Simulation summary

[DFT-HSE06] calcium stannate (R-3, #148), platinum substituting for tin (PtSn), 1 out of 8: substitution energy = 3.52 eV
[N12] TaTe4 (C2/c), Pd substituting for Ta, 1 in 6 (remark: doubtful: it includes the strain energy of another functional's geometry): substitution energy = 1.69 eV
[SG4] La2Au3Ag (Fmmm), Cd substituting for Au (site 1 of 2), 1 in 18 (remark: doubtful: it includes the strain energy of another functional's geometry): substitution energy = 0.38 eV
[DFT-PBEsol] NiAs-type PtSn (P63/mmc, #194), iron substituting for platinum (FePt), 1 out of 16: substitution energy = 1.49 eV
[DFT-r2SCAN] D022 NbAl3 (I4/mmm), Cd substituting for Al (site 2 of 2), 1 in 27: substitution energy = 1.28 eV
[DFT-r2SCAN] Zr2Ge3SiN8 (R3m, #160), tin substituting for silicon (SnSi), 1 out of 4: substitution energy = 2.39 eV
[DFT-r2SCAN] NbMo2CrN4 (P3m1, #156), fluorine substituting for nitrogen (FN) (next to 6 Mo), 1 out of 16: substitution energy = 0.84 eV
[r2SCAN+SOC] tantalum disilicide (P3212, #153), beryllium substituting for silicon (BeSi), 1 out of 18 (remark: doubtful: it includes the strain energy of another functional's geometry): substitution energy = 0.41 eV